DFT results

Task: estimate the PBEsol result for Ta2Mn3Be (R-3m).
Answer: calculated bandgap 0.00 eV

Measurements on unstrained KAuO2 (Pmmm) find a density of 7.06 g/cm³ (X-ray powder diffraction).
Q: What does r²SCAN give for potassium aurate (Cmcm) (+0.75% equibiaxial strain in (001))?
A: The cell length a is 4.263 Å, the unit-cell parameter b is 12.08 Å, the lattice parameter c is 5.997 Å, the mass per unit volume is 5.764 g/cc, the avg. NN distance r_NN is 2.177 Å and the shortest O–neighbor distance in the first coordination shell is 2.006 Å.

Q: What does HSE06 give for Al3CuGaInO8 (R3m) (-1% equibiaxial strain in (0001))?
A: The calculated bandgap is 1.56 eV.

Task: estimate the r²SCAN result for A15 V3Au (Pm-3n) (-2.4% biaxial strain in the (001) plane) (remark: without LO-TO splitting).
Answer: top zone-centre optical mode 271 cm⁻¹

Q: What does HSE06 give for TlGa3Te4S4 (P1)?
A: The volume is 28.6 Å³ per atom.

Q: What does GFN1-xTB (tight binding) give for ordered Ge0.25Si0.75 (Pmmn) (+3% equibiaxial strain in (001))?
A: The calculated bandgap is 0.21 eV.

Q: What does r²SCAN give for Ba2CaF6 (Immm)?
A: The mean clamped-ion dielectric constant is 2.267 and the long-wavelength refractive index n_∞ averaged over polarisation directions is 1.506.

Q: What does SevenNet-0 (machine-learned potential) give for Cu2NiSiSe4 (Fmm2)?
A: The volume is 20.7 Å³ per atom.

Task: estimate the evGW@r2SCAN result for BaISe (C2/m).
Answer: calculated bandgap 2.90 eV

Q: What does SCAN+rVV10 give for hexagonal CoNiP?
A: The density of states N(E) averaged over approximately E_F ± 0.2 eV is 0.526 states/eV per atom.

Task: estimate the r²SCAN result for 2H-silicon carbide (P63mc) ([1-100], [0001] shear strain component = +3%).
Answer: elastic strain energy 4.804 meV atom⁻¹ and τ_shear 4.966 GPa

Task: estimate the HSE06 result for MgBe2ZnS4 (P-42m) (+2% biaxial strain in the (001) plane).
Answer: cell length a 5.243 Å, lattice parameter c 5.220 Å, mass per unit volume 2.731 g/cc, avg. NN distance r_NN 2.220 Å, shortest Zn–neighbor distance in the first coordination shell 2.349 Å and longest Zn–neighbour distance in the first coordination sphere 2.349 Å